crystal & case & functional & remark & result \\
\hline
alpha-cristobalite SiO2 (101) surface, single silanol coverage 4.9 /nm² & reaction O-AlMe2* + H2O + H2O → O-AlMe(OH)* + CH4 + H2O (co-reactant's ligand exchange; following O-H* + AlMe3 → O-AlMe2* + CH4; the grafted Al is bonded to one O and one OH of the surface), 1.63 nm² cell & r2SCAN+rVV10 & this method missed its lab check on barriers; other bonds change too & Ea from the adsorbed state 0.62 eV \\
low-density amorphous InGaZnO4 (5.24 g/cm³) & In atom (bonded to 5 O; 3.64 Å from the defect) at an O vacancy holding two H (charge +2; as one H on metal and a hydroxyl; the missing O was bonded to 1 In, 1 Ga and 1 Zn; nearest metals Ga at 1.6 Å, Zn at 2.0 Å, Zn at 3.0 Å, In at 3.0 Å and In at 3.6 Å) & HSE06 on r2SCAN geometries & such values missed their lab check, which had only other elements; a learned potential made the glass & ¹¹⁵In NQCC (C_Q) 268 MHz \\